## amorphous In-Ga-Zn oxide (In:Ga:Zn = 2:1:1), O atom (neighbours Ga at 1.84 Å (which has 4 O), Zn at 1.92 Å (4 O), In at 2.17 Å (6 O), In at 2.59 Å (5 O); 2.63 Å from the defect) at an O vacancy (charge 0; the missing O was bonded to 2 In and 1 Ga; nearest metals In at 1.6 Å, In at 1.8 Å, In at 2.7 Å, Ga at 2.8 Å and Ga at 3.4 Å)
DFT (r2SCAN) results
remark: such values missed their lab check; a learned potential made the glass
C_Q (e²qQ/h) of ¹⁷O: -2.23 MHz
electric field gradient asymmetry parameter: 0.82

## amorphous InGaZnO_x (In/Ga/Zn molar ratio 4/2/3), O atom (bonded to 2 In and 1 Ga; to 3 In and 1 Ga without the defect; 3.26 Å from the defect) at interstitial H (charge -1; as a hydroxyl; nearest metals In at 2.6 Å, In at 2.7 Å, In at 3.0 Å, Zn at 3.0 Å and In at 3.2 Å)
LAK on r2SCAN geometries results
remark: such values missed their lab check; a learned potential made the glass; metals trap two of the electrons, and in HSE06 such forms are almost never as stable as charge +1
C_Q (e²qQ/h) of ¹⁷O: 4.72 MHz

## amorphous InGaZnO4, O atom (bonded to 2 Ga and 1 Zn; 3.89 Å from the defect) at interstitial H (charge -1; as H on metal; nearest metals Zn at 1.6 Å, Zn at 1.7 Å, Zn at 3.0 Å, Ga at 3.1 Å and Zn at 3.2 Å)
HSE06 on r2SCAN geometries results
remark: such values missed their lab check; a learned potential made the glass; usually not the lowest form at this charge
C_Q (e²qQ/h) of ¹⁷O: 4.82 MHz

## amorphous In-Ga-Zn oxide (In:Ga:Zn = 1:1:2), O atom (bonded to 1 In, 1 Ga and 2 Zn; 3.20 Å from the defect) at an O vacancy holding one H (charge +1; as H on metal; the missing O was bonded to 1 In, 1 Ga and 2 Zn; nearest metals In at 2.0 Å, Zn at 2.3 Å, Zn at 2.4 Å, Ga at 2.7 Å and Zn at 3.5 Å)
LAK on r2SCAN geometries results
remark: such values missed their lab check; a learned potential made the glass; includes a lasting rearrangement of the glass
C_Q (e²qQ/h) of ¹⁷O: 2.86 MHz

## indium gallium oxide (amorphous, 2 In per 1 Ga), O atom (bonded to 2 In and 2 Ga; 3.39 Å from the defect) at an O vacancy (charge 0; the missing O was bonded to 2 In and 1 Ga; nearest metals In at 1.5 Å, In at 1.8 Å, Ga at 1.9 Å, Ga at 3.5 Å and In at 3.6 Å)
DFT (r2SCAN) results
remark: such values missed their lab check; a learned potential made the glass; the sign means little, as η is near 1
C_Q (e²qQ/h) of ¹⁷O: -2.99 MHz
electric field gradient asymmetry parameter: 0.92

## amorphous In2O3, O atom (bonded to 3 In; 2.91 Å from the defect) at interstitial H (charge +1; as a hydroxyl; nearest metals In at 2.5 Å, In at 2.5 Å, In at 2.7 Å, In at 2.8 Å and In at 2.9 Å)
HSE06 on r2SCAN geometries results
remark: such values missed their lab check; a learned potential made the glass
C_Q (e²qQ/h) of ¹⁷O: 4.02 MHz

## amorphous InGaZnO_x (In/Ga/Zn molar ratio 3/1/1), O atom (bonded to 2 In and 1 Ga; to 3 In without the defect; 3.32 Å from the defect) at interstitial H (charge -1; as a hydroxyl; nearest metals Ga at 2.3 Å, In at 2.5 Å, In at 2.5 Å, In at 2.8 Å and Ga at 2.9 Å)
HSE06 on r2SCAN geometries results
remark: such values missed their lab check; a learned potential made the glass; it may ionize in a larger cell; metals trap two of the electrons, and in HSE06 such forms are almost never as stable as charge +1; includes a lasting rearrangement of the glass; the sign means little, as η is near 1
C_Q (e²qQ/h) of ¹⁷O: -1.50 MHz

## amorphous InGaZnO_x (In/Ga/Zn molar ratio 1/3/6), O atom (bonded to 1 In, 1 Ga and 1 Zn; 3.27 Å from the defect) at an O vacancy holding two H (charge +2; as one H on metal and a hydroxyl; the missing O was bonded to 1 In, 1 Ga and 1 Zn; nearest metals Ga at 2.1 Å, Zn at 2.5 Å, In at 2.7 Å, Zn at 3.3 Å and Ga at 3.5 Å)
LAK on r2SCAN geometries results
remark: such values missed their lab check; a learned potential made the glass
C_Q (e²qQ/h) of ¹⁷O: 4.69 MHz